crystal  system  method  remark  difference in gas-referenced transition-state energy between the covered and clean surfaces (covered − clean) [eV]
elementary step Rh(acac)(CO)2* → Rh(CH3C(O)CHC(CH2)O)(CO)2* + H* on Zn-precovered Rh(111) (15.9 Zn/nm²)  1.57 nm² cell, acac: acetylacetonate  r2SCAN+rVV10//rev-vdW-DF2  the same calculation in rev-vdW-DF2 missed its lab check on clean surfaces' barriers; the slab's lower magnetic state isn't used; it binds differently on the clean surface  3.72